First-principles data

BaOsN<sub>2</sub> (#123) by r2SCAN => ρ 9.00 g/cm^3, cohesive energy of the solid 5.42 eV per atom, total DOS at the Fermi energy 0.361 per eV per atom
LaCdInGa<sub>2</sub> (#119) by r2SCAN => ρ 7.32 g/cm^3, E<sub>compound</sub> − E<sub>competing</sub> phases 19 meV/atom, cohesive energy of the solid 3.13 eV per atom, total DOS at the Fermi energy 0.46 per eV per atom
Th<sub>3</sub>Si<sub>5</sub>H (#189) by r2SCAN => ρ 7.73 g/cm^3, E<sub>compound</sub> − E<sub>competing</sub> phases 7 meV/atom, cohesive energy of the solid 5.48 eV per atom, total DOS at the Fermi energy 0.59 per eV per atom
TlBH4 (P42/nmc) by r2SCAN => ρ 4.68 g/cm^3, E<sub>compound</sub> − E<sub>competing</sub> phases 5 meV/atom, cohesive energy of the solid 3.02 eV per atom
TeCl<sub>4</sub> (#33) by r2SCAN+rVV10 => ρ 3.05 g/cm^3, E<sub>compound</sub> − E<sub>competing</sub> phases 12 meV/atom, cohesive energy of the solid 2.34 eV per atom; vs observed: TeCl4 (C2/c): density 2.96 g/cm³ (pycnometry), cohesive energy 2.11 eV per atom (heats of formation)
BaSrBiTaO<sub>6</sub> (#4) by r2SCAN => ρ 7.68 g/cm^3, E<sub>compound</sub> − E<sub>competing</sub> phases 23 meV/atom, cohesive energy of the solid 5.88 eV per atom
RbMo2SbO8 (#54) by r2SCAN+rVV10 => ρ 4.57 g/cm^3, E<sub>compound</sub> − E<sub>competing</sub> phases 41 meV/atom, cohesive energy of the solid 5.23 eV per atom
LiMoB<sub>4</sub> (#191) by r2SCAN => ρ 4.55 g/cm^3, E<sub>compound</sub> − E<sub>competing</sub> phases 38 meV/atom, cohesive energy of the solid 5.64 eV per atom, total DOS at the Fermi energy 0.25 per eV per atom
K<sub>2</sub>Ag<sub>2</sub>Cd (#166) by r2SCAN => ρ 3.37 g/cm^3, E<sub>compound</sub> − E<sub>competing</sub> phases 10 meV/atom, cohesive energy of the solid 1.73 eV per atom, total DOS at the Fermi energy 0.46 per eV per atom
Y<sub>2</sub>RhAl (#225) by PBEsol => ρ 6.03 g/cm^3, total DOS at the Fermi energy 0.51 per eV per atom
Ta<sub>2</sub>MoH<sub>2</sub> (#139) by r2SCAN => ρ 13.37 g/cm^3, E<sub>compound</sub> − E<sub>competing</sub> phases 20 meV/atom, cohesive energy of the solid 5.41 eV per atom, total DOS at the Fermi energy 0.24 per eV per atom
Be<sub>5</sub>Sb<sub>2</sub>Br<sub>4</sub> (#157) by r2SCAN+rVV10 => ρ 3.99 g/cm^3, E<sub>compound</sub> − E<sub>competing</sub> phases 203 meV/atom, cohesive energy of the solid 3.23 eV per atom
Sr<sub>3</sub>PbS<sub>4</sub> (#221) by r2SCAN => ρ 4.54 g/cm^3, E<sub>compound</sub> − E<sub>competing</sub> phases -3 meV/atom, cohesive energy of the solid 4.53 eV per atom
corundum-type Mg<sub>4</sub>Ta<sub>2</sub>O<sub>9</sub> by r2SCAN => ρ 6.20 g/cm^3, E<sub>compound</sub> − E<sub>competing</sub> phases -24 meV/atom, cohesive energy of the solid 6.32 eV per atom
RePt<sub>4</sub> (#87) by r2SCAN => ρ 21.38 g/cm^3, cohesive energy of the solid 6.16 eV per atom, total DOS at the Fermi energy 0.59 per eV per atom
KNaSeS2 (Cmc21) by r2SCAN+rVV10 => ρ 2.79 g/cm^3, cohesive energy of the solid 3.06 eV per atom
KInO<sub>2</sub> (#166) by optB86b-vdW => ρ 5.29 g/cm^3, E<sub>compound</sub> − E<sub>competing</sub> phases -124 meV/atom
Li<sub>2</sub>MoO<sub>4</sub> (#82) by r2SCAN => ρ 3.10 g/cm^3, E<sub>compound</sub> − E<sub>competing</sub> phases 53 meV/atom, cohesive energy of the solid 5.15 eV per atom; vs observed: Li2MoO4 (R-3): density 3.03 g/cm³ (single crystal)
KAuI<sub>2</sub> (#121) by r2SCAN+rVV10 => ρ 5.37 g/cm^3, E<sub>compound</sub> − E<sub>competing</sub> phases 42 meV/atom, cohesive energy of the solid 2.75 eV per atom
CdTi2Si2N5 (R-3m) by r2SCAN+rVV10 => ρ 4.80 g/cm^3, cohesive energy of the solid 5.85 eV per atom, total DOS at the Fermi energy 0.18 per eV per atom
Tl<sub>2</sub>BiF<sub>5</sub> (#38) by r2SCAN+rVV10 => ρ 8.06 g/cm^3, cohesive energy of the solid 3.72 eV per atom
LuPt<sub>2</sub>Te<sub>6</sub> (#164) by r2SCAN => ρ 8.83 g/cm^3, E<sub>compound</sub> − E<sub>competing</sub> phases 27 meV/atom, cohesive energy of the solid 3.94 eV per atom, total DOS at the Fermi energy 0.22 per eV per atom
Cs<sub>2</sub>CaSnH<sub>6</sub> (#38) by r2SCAN => ρ 3.57 g/cm^3, cohesive energy of the solid 2.35 eV per atom
NbRh<sub>6</sub>Si<sub>4</sub> (#187) by r2SCAN => ρ 8.96 g/cm^3, cohesive energy of the solid 6.02 eV per atom, total DOS at the Fermi energy 0.54 per eV per atom